First-principles data

bixbyite In₂O₃, interstitial N atom, charge +2, spin 1/2, about C1 symmetry, nucleus: In with 6 O at 2.09 to 2.27 Å, 2.6 Å from the atom with the most spin by DD-PBE0 on HSE06 geometries (remark: the isotropic part lacks core polarization) -> A_iso(¹¹⁵In) 88.3 MHz, b(¹¹⁵In) (A∥ = a + 2b) 3.35 MHz